Task: estimate the DFT (r2SCAN) result for AsCCr2 in R-3m.
Answer: interband ε2 at 0.5 eV 38, interband ε2 at 0.75 eV 28, interband ε2 at 1 eV 25, interband ε2 at 1.25 eV 29, interband ε2 at 1.5 eV 27 and interband ε2 at 2 eV 29

Task: estimate the DFT (r2SCAN) result for Au8GaGe2 in P2/m.
Answer: interband ε2 at 3 eV 8.3 and interband ε2 at 5 eV 5.4

Task: estimate the DFT (r2SCAN) result for Co5Ti in Cmmm.
Answer: interband ε2 at 0.5 eV 52, interband ε2 at 0.75 eV 54, interband ε2 at 1 eV 44, interband ε2 at 1.25 eV 40, interband ε2 at 1.5 eV 37 and interband ε2 at 2 eV 29

Task: estimate the DFT (r2SCAN) result for AuGaHf4N2 in P-6m2.
Answer: interband ε2 at 0.5 eV 41, interband ε2 at 0.75 eV 35, interband ε2 at 1 eV 35, interband ε2 at 1.25 eV 34, interband ε2 at 1.5 eV 30 and interband ε2 at 2 eV 21